Calculated properties

According to r2SCAN with semicore states, an O atom (bonded to 1 In, 1 Ga and 1 Zn at 1.89 to 2.00 Å) in low-density amorphous structure of InGaZnO4 at 5.24 grams per cubic centimetre (quenched sample no. 8, free of defects) (remark: such values missed their lab check; a learned potential made the glass) has a ¹⁷O quadrupole coupling constant (C_Q) of 5.11 MHz.